Calculated properties

## HfTiZr2O8 (hafnium titanium zirconium oxide) (#2), +3% biaxial strain in the (001) plane, other dimensions held
HSE06 hybrid DFT results
theoretical direct band gap: 3.857 eV